Q: What does r²SCAN+rVV10 give for La5GeS4 (I4/m)?
A: The quadrupole coupling size (S) is 0.674 MHz and the highest NQR line (S) is 0.375 MHz.

Task: estimate the r²SCAN+rVV10 result for RbScI4 (C2/c).
Answer: quadrupole coupling size (Sc) 6.15 MHz and highest NQR line (Sc) 1.31 MHz

Q: What does r2SCAN give for La2Pd4ZnGa3 (P-4m2)?
A: The quadrupole coupling size (Zn) is 9.50 MHz and the highest NQR line (Zn) is 2.85 MHz.

Task: estimate the r²SCAN+rVV10 result for NbV2Se6 (C2/m).
Answer: quadrupole coupling size (V) 3.73 MHz and highest NQR line (V) 0.738 MHz

Q: What does r²SCAN+rVV10 give for wurtzite CuI (P63mc)?
A: The quadrupole coupling size (I) is 31.1 MHz and the highest NQR line (I) is 9.32 MHz.

Q: What does r2SCAN give for Zr2TiNiPd3As4 (Pm)?
A: The quadrupole coupling size (Ni) is 9.72 MHz and the highest NQR line (Ni) is 4.99 MHz.

Task: estimate the r²SCAN+U result for Y-211 (BaY2CuO5).
Answer: quadrupole coupling size (Cu) 71.6 MHz and highest NQR line (Cu) 35.8 MHz

Q: What does r2SCAN give for Li4BiSc3S8 (R-3m)?
A: The quadrupole coupling size (Sc) is 3.18 MHz and the highest NQR line (Sc) is 0.651 MHz.

Task: estimate the r2SCAN result for Ti4Sn2CN (P-3m1).
Answer: quadrupole coupling size (N) 0.173 MHz and highest NQR line (N) 0.129 MHz

Q: What does r2SCAN give for Ir3CuGa4 (I4/mmm)?
A: The quadrupole coupling size (Ga) is 27.2 MHz and the highest NQR line (Ga) is 13.7 MHz.

Q: What does r2SCAN give for Ru2ZrSn (P4/mmm)?
A: The quadrupole coupling size (Zr) is 9.12 MHz, the highest NQR line (Zr) is 2.74 MHz, the field gradient Vzz (Sn) is 9.54 ×10²¹ V/m² and the field gradient's asymmetry (Sn) is 0.00.

Q: What does r2SCAN give for AuTiS2 (R-3m)?
A: The quadrupole coupling size (S) is 11.4 MHz and the highest NQR line (S) is 5.69 MHz.

Q: What does r2SCAN give for Ca2MgNi4As3 (P-4m2)?
A: The quadrupole coupling size (Mg) is 0.505 MHz and the highest NQR line (Mg) is 0.151 MHz.

Task: estimate the r²SCAN+rVV10 result for C3H6NO5PZn (P21/c).
Answer: quadrupole coupling size (Zn) 6.88 MHz, highest NQR line (Zn) 1.97 MHz, field gradient Vzz (P) -0.34 ×10²¹ V/m² and field gradient's asymmetry (P) 0.88

Q: What does r²SCAN+U+rVV10 give for KMnFeCl6 (P312)?
A: The quadrupole coupling size (Mn) is 4.60 MHz, the highest NQR line (Mn) is 1.38 MHz, the field gradient Vzz (Fe) is -0.30 ×10²¹ V/m², the field gradient's asymmetry (Fe) is 0.00, the field gradient Vzz (Cl) is 8.78 ×10²¹ V/m² and the field gradient's asymmetry (Cl) is 0.88.

Q: What does r2SCAN give for Na4Hf2Ge3O12 (R-3c)?
A: The quadrupole coupling size (Ge) is 11.9 MHz and the highest NQR line (Ge) is 1.92 MHz.

Task: estimate the r²SCAN+rVV10 result for NaInBr2 (Fd-3m).
Answer: quadrupole coupling size (In) 20.7 MHz, highest NQR line (In) 3.46 MHz, field gradient Vzz (Br) -0.37 ×10²¹ V/m², field gradient's asymmetry (Br) 0.00, quadrupole coupling size (Br) 2.76 MHz and highest NQR line (Br) 1.38 MHz

Q: What does r2SCAN give for BaAuSF (Cmme)?
A: The quadrupole coupling size (S) is 20.1 MHz, the highest NQR line (S) is 10.0 MHz, the field gradient Vzz (F) is 0.173 ×10²¹ V/m² and the field gradient's asymmetry (F) is 0.14.

Q: What does r²SCAN+rVV10 give for LaAuSbS (R-3m)?
A: The quadrupole coupling size (Sb) is 250 MHz, the highest NQR line (Sb) is 74.9 MHz, the field gradient Vzz (S) is 0.47 ×10²¹ V/m², the field gradient's asymmetry (S) is 0.00, the quadrupole coupling size (S) is 0.795 MHz and the highest NQR line (S) is 0.397 MHz.

Q: What does r²SCAN+rVV10 give for KYMgBr6 (P-31c)?
A: The quadrupole coupling size (Br) is 76.4 MHz and the highest NQR line (Br) is 38.7 MHz.

Task: estimate the r2SCAN result for CaInF3 (R3m).
Answer: quadrupole coupling size (In) 255 MHz, highest NQR line (In) 42.5 MHz, field gradient Vzz (F) -2.51 ×10²¹ V/m² and field gradient's asymmetry (F) 0.95

Task: estimate the r2SCAN result for Ti2MoIr (P4/mmm).
Answer: quadrupole coupling size (Mo) 2.81 MHz and highest NQR line (Mo) 0.843 MHz

Q: What does r2SCAN give for ScMg3Cu4 (P4/mmm)?
A: The quadrupole coupling size (Cu) is 2.81 MHz and the highest NQR line (Cu) is 1.41 MHz.

Q: What does r2SCAN give for ordered Ti2Ga0.5Al0.5O (P-6m2)?
A: The quadrupole coupling size (Al) is 13.1 MHz, the highest NQR line (Al) is 3.92 MHz, the field gradient Vzz (O) is -0.37 ×10²¹ V/m², the field gradient's asymmetry (O) is 0.00, the quadrupole coupling size (O) is 0.229 MHz and the highest NQR line (O) is 0.069 MHz.